First-principles data

Sr2MgSe3 (P-3m1) by GGA-PBEsol → min. optical phonon freq. at Γ (imag. as negative) 76.95 1/cm, mean electronic dielectric constant ε∞ 5.937, isotropic average of the lattice thermal conductivity tensor at 300 K 3.423 W m-1 K-1, phonon thermal conductivity κph in the plane normal to c at 300 K 3.083 W m-1 K-1, lattice thermal conductivity parallel to c (300 K) 4.104 W m-1 K-1, isotopically pure lattice thermal conductivity κ_pure at 300 K, averaged over x, y and z 3.493 W m-1 K-1
LiAuAl2S4 (lithium gold aluminum sulfide) (I-4) by GGA-PBEsol → single-crystal elastic constant C13 54.43 GPa, single-crystal elastic constant C33 83.32 GPa, single-crystal elastic constant C44 22.14 GPa, Poisson's ratio from the Hill-averaged bulk and shear moduli 0.358, polycrystalline longitudinal sound velocity 4.726 km/s, polycrystalline transverse sound velocity 2.225 km/s
NbVIr2O8 (niobium vanadium iridium oxide) (Immm) by GGA-PBEsol → density of states within about 0.4 eV of the Fermi energy 0.416 states/eV per atom, spin polarization P close to the Fermi level 24.15 %, G_VRH 87.78 GPa, Young's modulus (Voigt–Reuss–Hill average) 237.2 GPa, largest on-site spin moment 0.781 μB, Poisson's ratio from the Hill-averaged bulk and shear moduli 0.351
InSbS3 (C2/m) by PET-OMAD-S+D3(BJ) (machine-learned potential) → min. optical phonon freq. at Γ (imag. as negative) 24.39 1/cm
ordered Na0.5Li1.5BF5 (C2/m), under biaxial strain of +0.5% in the (001) plane by HSE → a-axis lattice constant 12.97 Å, unit cell dimension b 5.379 Å, density 2.380 g/cm^3, average distance from each atom to its closest neighbor 1.617 Å, min. F–1NN distance 1.392 Å, longest F–X distance (X = first-shell neighbor) 1.983 Å
In2GaAl3Sb6 (indium gallium aluminum antimonide) (P31m) by GGA-PBEsol → mean atomic volume 31 Å³ per atom
ordered TiPtGe0.5Si0.5 (R3m), -0.75% [0001] uniaxial strain by DD-RSH-CAM → calculated minimum direct energy gap 1.836 eV
intermetallic MnCo2In (Fm-3m) by PBEsol+DMFT → calculated band-gap energy 0.0 eV